Compound; Symmetry; Case; Functional; Result
BaAgAl3; I4mm; -; HSE06; D(E) averaged from about 0.2 eV below to about 0.2 eV above E_F 0.372 states/eV per atom
La2TiNbGe2; P-4m2; +2% equibiaxial strain in (001), other strain components zero; HSE06; "D(E) averaged from about 0.2 eV below to about 0.2 eV above E_F 0.553 states/eV per atom; strain-induced change in total energy 10.96 meV per atom; mean biaxial stress (tension positive) 3.610 GPa"
Hf2VSe4Te2; P3m1; -; LDA; "D(E) averaged from about 0.2 eV below to about 0.2 eV above E_F 0.406 states/eV per atom; spin polarization around the Fermi energy 58.36 %; maximum spin magnetic moment on a single atom 1.200 μ_B"
NbCu3; Pm-3m; -; AM05+SOC; D(E) averaged from about 0.2 eV below to about 0.2 eV above E_F 1.732 states/eV per atom